Simulation summary

An atomically thin sheet of ordered SnS1.5Se0.5 (space group No. 8) (3-layer slab) was studied in rev-vdW-DF2 (remark: doubtful), where its IP equals 6.21 eV.

A sheet of InGaS2 (space group P63mc) (1 layer) was studied in r2SCAN+D4 (remark: doubtful), where its IP equals 6.80 eV.

Within PBEsol, the (0 1 0) facet of ordered In0.25Ga0.75As (space group No. 8) (8.2 Å slab) is found to have an IP of 5.18 eV.

Within PBE, the (0 1 0) facet of Li4GeSiS6 (space group No. 8) (17.7 Å slab) is found to have an IP of 5.95 eV.

In experiments on MgO (Fm-3m), the ionisation energy is 6.7 eV (MIES). The (110) surface of MgO (space group Fm-3m) (10.5 Å film) was studied in PBE, where its IP equals 4.65 eV.

Sb substituting for Se in a sheet of GeSe (under -1% of biaxial strain in its plane, 1 in 16) was studied in PBE+D3(BJ) (remark: doubtful), where its IP equals 4.77 eV.

An atomically thin sheet of HfSSe was studied in revTPSS (remark: doubtful), where its IP equals 5.93 eV.

Within r²SCAN, the (11-20) facet of Ge7C (space group No. 156) (7.6 Å slab) is found to have an IP of 4.70 eV.

The (1 1 0) facet of BaSrF2Cl2 (space group No. 74) (6.5 Å slab) was studied in HSE06@PBE, where its IP equals 7.53 eV.

A thin film exposing the (10-10) face of MgCd2Zn3O6 (~10 Å thick ({11-20} of the parent hexagonal lattice)) was studied in HSE06@PBE, where its IP equals 7.17 eV.

A sheet of ZrSSe (space group P3m1) (3 layers) was studied in PBE+D3(BJ) (remark: doubtful), where its IP equals 5.71 eV.

Within PBE, the (0 0 1) facet of PtPdSe4 (space group No. 14) (8.9 Å slab) is found to have an IP of 4.77 eV.